crystal	case	functional	remark	result
the reaction cymene* → cyclo[C(C(CH3)2)CHCHC(CH3)CHCH]* + H* on Ru(0001)	cymene: p-cymene	harmonic transition-state theory on RPBE//rev-vdW-DF2	-	log10(k<sub>1</sub>/s⁻¹), forward step, T = 200 °C 11.1; log10(k<sub>1</sub>/s⁻¹), forward step, T = 300 °C 11.4; log10(k<sub>1</sub>/s⁻¹), forward step, T = 400 °C 11.7; log10 of the reverse rate constant in s⁻¹ at 300 °C, per site at unit coverages 7.5; log10 of the fraction of gas-phase collisions with the surface that lead to reaction at 300 °C -6.7
elementary step SiI<sub>2</sub>N(C(CH<sub>3</sub>)(NCH<sub>3</sub>))(CH<sub>3</sub>)* → SiI<sub>2</sub>* + Me-amd* over Si-terminated IrSi(011) in the b < a < c setting	Me-amd: N,N'-dimethylacetamidinate	harmonic transition-state theory on rev-vdW-DF2	this method missed its lab check on barriers	log10(k<sub>1</sub>/s⁻¹), forward step, T = 200 °C 6.5; log10(k<sub>1</sub>/s⁻¹), forward step, T = 300 °C 7.4; log10(k<sub>1</sub>/s⁻¹), forward step, T = 400 °C 8.1; log10 of the reverse rate constant in s⁻¹ at 300 °C, per site at unit coverages 4.0
the reaction cyclo[CH2CH2CH2CH2CH2CH]* → cyclo[CH2CH2CH2CH2CHCH]* + H* on Mo(111)	-	harmonic transition-state theory on rev-vdW-DF2	this method missed its lab check on barriers	log10(k<sub>1</sub>/s⁻¹), forward step, T = 200 °C 10.7; log10(k<sub>1</sub>/s⁻¹), forward step, T = 300 °C 11.1; log10(k<sub>1</sub>/s⁻¹), forward step, T = 400 °C 11.4; log10 of the reverse rate constant in s⁻¹ at 300 °C, per site at unit coverages 6.3
the reaction IrCl(CO)3* + O* → IrCl(CO)2* + CO2* on Ir(111)	-	harmonic transition-state theory on r2SCAN+rVV10//rev-vdW-DF2	the same calculation in rev-vdW-DF2 missed its lab check on barriers; the saddle is only one stage's, and another may be higher; DFT didn't follow the whole path	log10 k<sub>fwd</sub> (s⁻¹ per site, unit coverages) at 200 °C -1.0; log10 k<sub>fwd</sub> (s⁻¹ per site, unit coverages) at 300 °C 1.4; log10 k<sub>fwd</sub> (s⁻¹ per site, unit coverages) at 400 °C 3.1; log10 of the reverse rate constant in s⁻¹ at 300 °C, per site at unit coverages 2.9
*CH<sub>3</sub>CHCH → *CH<sub>3</sub>CCH + *H on t-MoSi<sub>2</sub>(112) (tetragonal phase, Si-terminated)	-	harmonic transition-state theory on r2SCAN+rVV10//rev-vdW-DF2	the same calculation in rev-vdW-DF2 missed its lab check on barriers; the surface itself rearranges; the saddle is mainly another motion than the bond's breaking	log10(k<sub>1</sub>/s⁻¹), forward step, T = 200 °C -4.2; log10(k<sub>1</sub>/s⁻¹), forward step, T = 300 °C -1.6; log10(k<sub>1</sub>/s⁻¹), forward step, T = 400 °C 0.2; log10 of the reverse rate constant in s⁻¹ at 300 °C, per site at unit coverages -1.5
reaction Ni(EtCp)2* + H* → Ni(EtCp)* + EtCpH* on Ni-terminated δ-Ni2Si(100) (axes b < a < c)	EtCpH: 1-ethylcyclopentadiene	harmonic transition-state theory on r2SCAN+rVV10//rev-vdW-DF2	the same calculation in rev-vdW-DF2 missed its lab check on barriers; the path may rise further; only an estimate, as no saddle converged	log10 k<sub>fwd</sub> (s⁻¹ per site, unit coverages) at 200 °C 3.5; log10 k<sub>fwd</sub> (s⁻¹ per site, unit coverages) at 300 °C 5.1; log10 k<sub>fwd</sub> (s⁻¹ per site, unit coverages) at 400 °C 6.2; log10 of the reverse rate constant in s⁻¹ at 300 °C, per site at unit coverages -19.1
conversion of adsorbed Rh(CH<sub>2</sub>CHCHCH<sub>2</sub>) and adsorbed oxygen into adsorbed Rh(CH<sub>2</sub>CHCCH<sub>2</sub>) and adsorbed OH on Rh(111)	-	harmonic transition-state theory on r2SCAN+rVV10//rev-vdW-DF2	the same calculation in rev-vdW-DF2 missed its lab check on barriers; the slab's lower magnetic state isn't used	log10 k<sub>fwd</sub> (s⁻¹ per site, unit coverages) at 200 °C -0.4; log10 k<sub>fwd</sub> (s⁻¹ per site, unit coverages) at 300 °C 1.9; log10 k<sub>fwd</sub> (s⁻¹ per site, unit coverages) at 400 °C 3.6; log10 of the reverse rate constant in s⁻¹ at 300 °C, per site at unit coverages 2.2
the reaction ZrBr3* → ZrBr2* + Br* on Si-terminated ZrSi2(021) (axes c < a < b)	-	harmonic transition-state theory on r2SCAN+rVV10//rev-vdW-DF2	the same calculation in rev-vdW-DF2 missed its lab check on barriers	log10(k<sub>1</sub>/s⁻¹), forward step, T = 200 °C 4.6; log10(k<sub>1</sub>/s⁻¹), forward step, T = 300 °C 6.0; log10(k<sub>1</sub>/s⁻¹), forward step, T = 400 °C 7.0; log10 of the reverse rate constant in s⁻¹ at 300 °C, per site at unit coverages 4.7
reaction CH2C* → CH2* + C* on N-terminated ε-TaN(10-11)	-	harmonic transition-state theory on optB88-vdW//rev-vdW-DF2	the same calculation in rev-vdW-DF2 missed its lab check on barriers	log10(k<sub>1</sub>/s⁻¹), forward step, T = 200 °C -7.1; log10(k<sub>1</sub>/s⁻¹), forward step, T = 300 °C -3.6; log10(k<sub>1</sub>/s⁻¹), forward step, T = 400 °C -1.1; log10 of the reverse rate constant in s⁻¹ at 300 °C, per site at unit coverages -1.1
loss of one H atom from adsorbed CH<sub>2</sub>CHCHCHCHCH to the Cu(111) surface, leaving CH<sub>2</sub>CHCHCCHCH* and H*	-	harmonic transition-state theory on rev-vdW-DF2	this method missed its lab check on barriers	log10(k<sub>1</sub>/s⁻¹), forward step, T = 200 °C 2.0; log10(k<sub>1</sub>/s⁻¹), forward step, T = 300 °C 4.0; log10(k<sub>1</sub>/s⁻¹), forward step, T = 400 °C 5.3; log10 of the reverse rate constant in s⁻¹ at 300 °C, per site at unit coverages 7.4
bond scission step BH<sub>2</sub>N(C(CH<sub>3</sub>)(NCH(CH<sub>3</sub>)<sub>2</sub>))(CH(CH<sub>3</sub>)<sub>2</sub>)(a) → BHN(C(CH<sub>3</sub>)(NCH(CH<sub>3</sub>)<sub>2</sub>))(CH(CH<sub>3</sub>)<sub>2</sub>)(a) + H(a) on the Co(0001) facet	-	harmonic transition-state theory on RPBE//rev-vdW-DF2	the reactant is unbound in this method, so this means little	log10(k<sub>1</sub>/s⁻¹), forward step, T = 200 °C 4.1; log10(k<sub>1</sub>/s⁻¹), forward step, T = 300 °C 5.5; log10(k<sub>1</sub>/s⁻¹), forward step, T = 400 °C 6.6
reaction EtCpH* → (EtCp)* + H* on Si-terminated CoSi2(111)	EtCpH: 1-ethylcyclopentadiene	harmonic transition-state theory on RPBE//rev-vdW-DF2	the reactant is unbound in this method, so this means little	log10(k<sub>1</sub>/s⁻¹), forward step, T = 200 °C 11.1; log10(k<sub>1</sub>/s⁻¹), forward step, T = 300 °C 11.8; log10(k<sub>1</sub>/s⁻¹), forward step, T = 400 °C 12.3
reaction Cu(dmap)* → Cu* + dmap* on Al-terminated θ-CuAl2(001)	dmap: 1-dimethylamino-2-propoxide	harmonic transition-state theory on rev-vdW-DF2	this method missed its lab check on barriers; the saddle has no imaginary mode on a rigid slab; the surface itself rearranges	log10(k<sub>1</sub>/s⁻¹), forward step, T = 200 °C 8.3; log10(k<sub>1</sub>/s⁻¹), forward step, T = 300 °C 9.0; log10(k<sub>1</sub>/s⁻¹), forward step, T = 400 °C 9.6
SiCl<sub>3</sub>* dissociation to SiCl<sub>2</sub>* + Cl* over the Ru/Si-terminated CsCl-type RuSi(110) slab	-	harmonic transition-state theory on optB88-vdW//rev-vdW-DF2	the same calculation in rev-vdW-DF2 missed its lab check on barriers; the saddle is mainly another motion than the bond's breaking	log10(k<sub>1</sub>/s⁻¹), forward step, T = 200 °C 4.7; log10(k<sub>1</sub>/s⁻¹), forward step, T = 300 °C 6.2; log10(k<sub>1</sub>/s⁻¹), forward step, T = 400 °C 7.3; log10 of the reverse rate constant in s⁻¹ at 300 °C, per site at unit coverages 9.3
(CH<sub>3</sub>)<sub>3</sub>CNH<sub>2</sub> ligand loss from Mo((CH<sub>3</sub>)<sub>3</sub>CNH<sub>2</sub>)(NH)* to give Mo(NH)* and (CH<sub>3</sub>)<sub>3</sub>CNH<sub>2</sub>* on the Mo/N-terminated β-Mo<sub>2</sub>N(001) surface	-	harmonic transition-state theory on RPBE//rev-vdW-DF2	no saddle, and the path may rise further	log10(k<sub>1</sub>/s⁻¹), forward step, T = 200 °C 4.0; log10(k<sub>1</sub>/s⁻¹), forward step, T = 300 °C 5.4; log10(k<sub>1</sub>/s⁻¹), forward step, T = 400 °C 6.4
the reaction Al(N(CH3)2)(EtCp)* → Al(N(CH3)2)* + (EtCp)* on Al/Ni-terminated NiAl(110)	-	harmonic transition-state theory on rev-vdW-DF2	this method missed its lab check on barriers; no saddle, as the path falls straight to the products	log10(k<sub>1</sub>/s⁻¹), forward step, T = 200 °C 2.1; log10(k<sub>1</sub>/s⁻¹), forward step, T = 300 °C 4.1; log10(k<sub>1</sub>/s⁻¹), forward step, T = 400 °C 5.5; log10 of the reverse rate constant in s⁻¹ at 300 °C, per site at unit coverages 8.9
decomposition of surface-bound cyclo[CH(SiH<sub>2</sub>)CHCHCHCH] to surface cyclopentadienyl and surface SiH<sub>2</sub> on NiSi<sub>2</sub>(111) terminated by Si	-	harmonic transition-state theory on RPBE//rev-vdW-DF2	-	log10(k<sub>1</sub>/s⁻¹), forward step, T = 200 °C 2.9; log10(k<sub>1</sub>/s⁻¹), forward step, T = 300 °C 5.0; log10(k<sub>1</sub>/s⁻¹), forward step, T = 400 °C 6.5; log10 of the reverse rate constant in s⁻¹ at 300 °C, per site at unit coverages 4.7
N(CH<sub>3</sub>)<sub>2</sub> transfer from Al(N(CH<sub>3</sub>)<sub>2</sub>)3F* to the Al/Rh-terminated RhAl(110) surface to give Al(N(CH<sub>3</sub>)<sub>2</sub>)2F* and N(CH<sub>3</sub>)<sub>2</sub>*	-	harmonic transition-state theory on RPBE//rev-vdW-DF2	DFT didn't follow the whole path	log10(k<sub>1</sub>/s⁻¹), forward step, T = 200 °C 8.3; log10(k<sub>1</sub>/s⁻¹), forward step, T = 300 °C 9.0; log10(k<sub>1</sub>/s⁻¹), forward step, T = 400 °C 9.5; log10 of the reverse rate constant in s⁻¹ at 300 °C, per site at unit coverages 0.8
formation of Al(CH<sub>3</sub>CH(CH<sub>2</sub>)CH<sub>3</sub>)2* and Br* from Al(CH<sub>3</sub>CH(CH<sub>2</sub>)CH<sub>3</sub>)2Br* on the Al<sub>3</sub>Ti(110) slab terminated by Al atoms	-	harmonic transition-state theory on optB88-vdW//rev-vdW-DF2	the same calculation in rev-vdW-DF2 missed its lab check on barriers	log10(k<sub>1</sub>/s⁻¹), forward step, T = 200 °C 11.9; log10(k<sub>1</sub>/s⁻¹), forward step, T = 300 °C 12.0; log10(k<sub>1</sub>/s⁻¹), forward step, T = 400 °C 12.0; log10 of the reverse rate constant in s⁻¹ at 300 °C, per site at unit coverages 10.0; log10 of the fraction of gas-phase collisions with the surface that lead to reaction at 300 °C 0.0
the reaction CH3C(O)CHC(CH2)O* + O* → CH2C(O)CHC(CH2)O* + OH* on Ni(111)	-	harmonic transition-state theory on r2SCAN+rVV10//rev-vdW-DF2	the same calculation in rev-vdW-DF2 missed its lab check on barriers; the barrier may be too low, as DFT didn't follow the whole path	log10 k<sub>fwd</sub> (s⁻¹ per site, unit coverages) at 200 °C 3.4; log10 k<sub>fwd</sub> (s⁻¹ per site, unit coverages) at 300 °C 5.0; log10 k<sub>fwd</sub> (s⁻¹ per site, unit coverages) at 400 °C 6.2; log10 of the reverse rate constant in s⁻¹ at 300 °C, per site at unit coverages 5.4
reaction NiCp(NO)* → Ni(Cp)* + NO* on Ni/Si-terminated NiSi(010) (axes b < a < c)	-	harmonic transition-state theory on RPBE//rev-vdW-DF2	-	log10(k<sub>1</sub>/s⁻¹), forward step, T = 200 °C 9.8; log10(k<sub>1</sub>/s⁻¹), forward step, T = 300 °C 10.4; log10(k<sub>1</sub>/s⁻¹), forward step, T = 400 °C 10.7; log10 of the reverse rate constant in s⁻¹ at 300 °C, per site at unit coverages 7.7; log10 of the fraction of gas-phase collisions with the surface that lead to reaction at 300 °C 0.0
the reaction COOH* → CO2* + H* on Al-terminated γ-TiAl(110)	-	harmonic transition-state theory on RPBE//rev-vdW-DF2	-	log10(k<sub>1</sub>/s⁻¹), forward step, T = 200 °C 6.0; log10(k<sub>1</sub>/s⁻¹), forward step, T = 300 °C 7.3; log10(k<sub>1</sub>/s⁻¹), forward step, T = 400 °C 8.1; log10 of the reverse rate constant in s⁻¹ at 300 °C, per site at unit coverages -1.9
SiCl<sub>2</sub>CH<sub>3</sub>* dissociation into CH<sub>3</sub>* and SiCl<sub>2</sub>* on the Co/Si-terminated CoSi(100) surface	-	harmonic transition-state theory on r2SCAN+rVV10//rev-vdW-DF2	the same calculation in rev-vdW-DF2 missed its lab check on barriers; the slab's lower magnetic state isn't used	log10(k<sub>1</sub>/s⁻¹), forward step, T = 200 °C 3.4; log10(k<sub>1</sub>/s⁻¹), forward step, T = 300 °C 5.0; log10(k<sub>1</sub>/s⁻¹), forward step, T = 400 °C 6.1; log10 of the reverse rate constant in s⁻¹ at 300 °C, per site at unit coverages 7.1
reaction HCl* → Cl* + H* on Si-terminated C54-TiSi2(111) precovered with 7.3 Cl per nm²	slab cell with a surface area of 1.36 nm²	harmonic transition-state theory on optB88-vdW//rev-vdW-DF2	the same calculation in rev-vdW-DF2 missed its lab check on clean surfaces' barriers; the surface itself rearranges; the layer rearranges into a lower form than its reference; the layer has a lower arrangement that the search missed; counts from the reactant's rearranged layer; the top may be too high, as its layer is in a higher form than the reactant's; may include a further rebuilding of the surface	log10(k<sub>1</sub>/s⁻¹), forward step, T = 200 °C 8.9; log10(k<sub>1</sub>/s⁻¹), forward step, T = 300 °C 9.4; log10(k<sub>1</sub>/s⁻¹), forward step, T = 400 °C 9.7
the reaction SiF* → F* + Si* on Si-terminated MnP-type RhSi(011) (axes b < a < c)	-	harmonic transition-state theory on optB88-vdW//rev-vdW-DF2	the same calculation in rev-vdW-DF2 missed its lab check on barriers	log10(k<sub>1</sub>/s⁻¹), forward step, T = 200 °C 6.7; log10(k<sub>1</sub>/s⁻¹), forward step, T = 300 °C 7.7; log10(k<sub>1</sub>/s⁻¹), forward step, T = 400 °C 8.5; log10 of the reverse rate constant in s⁻¹ at 300 °C, per site at unit coverages 4.7
the reaction MoI4* + H* → MoI3* + HI* on Si-terminated Mo3Si(110)	-	harmonic transition-state theory on rev-vdW-DF2	this method missed its lab check on barriers; the barrier may be too low, as DFT didn't follow the whole path	log10 k<sub>fwd</sub> (s⁻¹ per site, unit coverages) at 200 °C -1.6; log10 k<sub>fwd</sub> (s⁻¹ per site, unit coverages) at 300 °C 1.3; log10 k<sub>fwd</sub> (s⁻¹ per site, unit coverages) at 400 °C 3.3; log10 of the reverse rate constant in s⁻¹ at 300 °C, per site at unit coverages 0.8